formula	case	method	remark	defect passivation energy, N2 molecule reference, mid-gap Fermi level of amorphous InGaZnO4 (negative = energy released) [eV]	passivation energy relative to NH3 less 3/2 H2, EF at midgap of amorphous InGaZnO4 (negative if exothermic) [eV]
missing O atom with N added, near the boundary of amorphous Al2O3 on amorphous InGaZnO4	distance from interface 2 into the amorphous InGaZnO4: 0.7 Å	HISS	one site in one model; a lower structure may be missing; not checked against measurements	2.74	3.96